DFT results

* Sr7Nb5O18 (P21/c), double counting: following, bands: pbesol, kelvin: 600: PBEsol+DMFT at 600 K spectral weight on magnetic ions normalised to the total at the poorer edge of the DMFT energy gap, assigned 0 if there is no gap or a broad band sets it 0.00 %
* Mn2CoGa2 (I4/mmm): r²SCAN calculated band-gap energy 0.00 eV
* ScIr6SnB (F-43m): r²SCAN volume per atom 14.4 Å3/atom
* Zn2CrS4 (Pnnm): r2SCAN+rVV10 magnetic moment 0.29 μ_B/atom